Calculated properties

According to DFT-r2SCAN, the Ba-Zn-In compound Ba2Zn3In5 (space group Ibam, orthorhombic) has an orbital-resolved DOS at EF for Ba 5d (eV⁻¹ per Ba atom) of 0.50, an orbital-resolved DOS at EF for Zn 3d (eV⁻¹ per Zn atom) of 0.010, an orbital-resolved DOS at EF for In 5s (eV⁻¹ per In atom) of 0.046 and an orbital-resolved DOS at EF for In 5p (eV⁻¹ per In atom) of 0.42.
At the DFT-r2SCAN level, Sc2Co5AlB2 (space group P4/mbm) shows an orbital-resolved DOS at EF for Sc 3d (eV⁻¹ per Sc atom) of 0.23, an orbital-resolved DOS at EF for Co 3d (eV⁻¹ per Co atom) of 0.24, an orbital-resolved DOS at EF for Al 3p (eV⁻¹ per Al atom) of 0.069 and an orbital-resolved DOS at EF for B 2p (eV⁻¹ per B atom) of 0.10.
According to r2SCAN+U, tetragonal spinel copper manganite has an orbital-resolved DOS at EF for Cu 3d (eV⁻¹ per Cu atom) of 0.71, an orbital-resolved DOS at EF for Mn 3d (eV⁻¹ per Mn atom) of 0.25 and an orbital-resolved DOS at EF for O 2p (eV⁻¹ per O atom) of 0.22.
At the DFT-r2SCAN level, the Hf-Ir-Ga compound Hf4IrGa3 (space group Pmm2, orthorhombic) shows an orbital-resolved DOS at EF for Hf 5d (eV⁻¹ per Hf atom) of 0.66, an orbital-resolved DOS at EF for Ir 5d (eV⁻¹ per Ir atom) of 0.29, an orbital-resolved DOS at EF for Ga 4s (eV⁻¹ per Ga atom) of 0.008 and an orbital-resolved DOS at EF for Ga 4p (eV⁻¹ per Ga atom) of 0.19.
According to r2SCAN+rVV10, the manganese chromium telluride MnCr4Te8 (space group R-3m, rhombohedral) has an orbital-resolved DOS at EF for Mn 3d (eV⁻¹ per Mn atom) of 0.12, an orbital-resolved DOS at EF for Cr 3d (eV⁻¹ per Cr atom) of 0.20, an orbital-resolved DOS at EF for Te 5s (eV⁻¹ per Te atom) of 0.008 and an orbital-resolved DOS at EF for Te 5p (eV⁻¹ per Te atom) of 0.37.
At the r2SCAN+rVV10 level, SrCaAu2Sb2 (space group P-3m1) shows an orbital-resolved DOS at EF for Sr 4d (eV⁻¹ per Sr atom) of 0.019, an orbital-resolved DOS at EF for Ca 3d (eV⁻¹ per Ca atom) of 0.040, an orbital-resolved DOS at EF for Au 5d (eV⁻¹ per Au atom) of 0.011, an orbital-resolved DOS at EF for Sb 5s (eV⁻¹ per Sb atom) of 0.009 and an orbital-resolved DOS at EF for Sb 5p (eV⁻¹ per Sb atom) of 0.037.
According to DFT-r2SCAN, the zirconium rhodium zinc silicide ZrRh4Zn2Si (space group P4/mmm, tetragonal) has an orbital-resolved DOS at EF for Zr 4d (eV⁻¹ per Zr atom) of 0.20, an orbital-resolved DOS at EF for Rh 4d (eV⁻¹ per Rh atom) of 0.19, an orbital-resolved DOS at EF for Zn 3d (eV⁻¹ per Zn atom) of 0.005 and an orbital-resolved DOS at EF for Si 3p (eV⁻¹ per Si atom) of 0.13.
According to DFT-r2SCAN, the Pd-Cu-In compound Pd3Cu2In2 (space group C2/m, monoclinic) has an orbital-resolved DOS at EF for Pd 4d (eV⁻¹ per Pd atom) of 0.22, an orbital-resolved DOS at EF for Cu 3d (eV⁻¹ per Cu atom) of 0.11, an orbital-resolved DOS at EF for In 5s (eV⁻¹ per In atom) of 0.10 and an orbital-resolved DOS at EF for In 5p (eV⁻¹ per In atom) of 0.36.